* NiVTe4 (No. 12): r2SCAN+rVV10 work function W of the 2D sheet 5.10 eV, monolayer thickness between outermost atomic centers 3.24 Å, interlayer spacing in the crystal 5.94 Å, minimum interatomic separation between neighbouring layers 3.66 Å
* HfSnSe4 (C2/m): r2SCAN+rVV10 work function W of the 2D sheet 6.14 eV, monolayer thickness between outermost atomic centers 3.14 Å, interlayer spacing in the crystal 6.29 Å, minimum interatomic separation between neighbouring layers 3.81 Å
* Mn2VSe6 (No. 12): r2SCAN+rVV10 work function W of the 2D sheet 5.56 eV, net magnetisation M of the isolated layer 7.19 μB per formula unit, monolayer thickness between outermost atomic centers 2.95 Å, interlayer spacing in the crystal 6.05 Å, minimum interatomic separation between neighbouring layers 3.69 Å